## tetragonal ordered Cs0.5Na0.5Br (P4/nmm, tetragonal), -1.5% biaxial strain parallel to (001)
optB88-vdW results
conduction-band effective mass: 0.35 m0

## monoclinic AsIn3S3 (Cm, monoclinic)
MGGAC results
conduction-band effective mass: 0.19 m0

## Ga2S3 (Cm)
r²SCAN results
conduction-band effective mass: 0.35 m0

## cubic barium aluminum niobate (Fm-3m, cubic), -1% biaxial strain parallel to (111)
GGA-PBEsol results
remark: doubtful: the result may have an error that comes from the set-up or the analysis
conduction-band effective mass: 0.94 m0

## C12H10Cl2ZnN2O4 (P-1), on the lattice of C12H10Cl2HgN2O4
HSE06+D3(BJ) results
remark: doubtful
conduction-band effective mass: 3.48 m0

## tetragonal AgAuB2S4 (I-4, tetragonal)
HSE results
conduction-band effective mass: 0.36 m0

## monoclinic C10H8BrAs3O2 (P21/m, monoclinic)
rVV10 results
conduction-band effective mass: 3.10 m0

## monoclinic C4H10Se (P21, monoclinic)
rVV10 results
conduction-band effective mass: 0.93 m0

## BiAsSe2Te (R-3m)
mBEEF results
conduction-band effective mass: 0.14 m0

## triclinic C20H17N3O3 (P1, triclinic), P = 2 GPa
HSE06+D3 results
remark: doubtful
conduction-band effective mass: 4.05 m0

## trigonal C6N6PtRb2 (P-31m, trigonal)
HSE results
conduction-band effective mass: 4.03 m0

## InSH (Pm), -1% uniaxial strain along [001]
DFT-LDA results
conduction-band effective mass: 0.29 m0

## rhombohedral BeS2Se2Zn3 (R3m, rhombohedral)
HLE16 results
conduction-band effective mass: 0.27 m0

## Na2SiMoN4 (I-4), +4.5% biaxial strain in the (001) plane
vdW-DF-C09 results
conduction-band effective mass: 1.03 m0

## rhombohedral Ga2InN5Sc2 (R3m, rhombohedral)
revTPSS results
conduction-band effective mass: 0.34 m0

## monoclinic CoGaLuO4 (Cm, monoclinic), P = 3 GPa
HSE results
conduction-band effective mass: 0.39 m0